First-principles data

r2SCAN gives CsMgZn3P3 in Pmm2 a formation energy of -0.52 eV/atom. r2SCAN predicts that LaBi2IO8 in Cmmm has a formation energy of -1.42 eV/atom. r2SCAN+U gives PbNi2F9 in C2 a formation energy of -2.02 eV/atom. r2SCAN+rVV10 predicts that Cs3ScSb2 in Ibam has a formation energy of -0.79 eV/atom. r2SCAN predicts that Ba6PdAg2Au in P21/c has a formation energy of -0.38 eV/atom. r2SCAN gives MgZr4Ru5 in P4/mmm a formation energy of -0.59 eV/atom. r2SCAN+rVV10 predicts that CaSnI4 in C2/m has a formation energy of -1.19 eV/atom. r2SCAN predicts that BaRuAuP in P4/nmm has a formation energy of -0.90 eV/atom. r2SCAN predicts that Sr2Ni15Zn2 in R-3m has a formation energy of -0.02 eV/atom. r2SCAN predicts that Ni2CuSn4 in R-3m has a formation energy of -0.12 eV/atom. r2SCAN predicts that MgRhIrGa in F-43m has a formation energy of -0.62 eV/atom. r2SCAN gives Ba4HfIr3O12 in R-3m a formation energy of -2.31 eV/atom.